Within RPA@r²SCAN, AlGaTe2 (P4/mmm) (1 + 1 superlattice) is found to have a heat of formation of -0.28 eV/atom.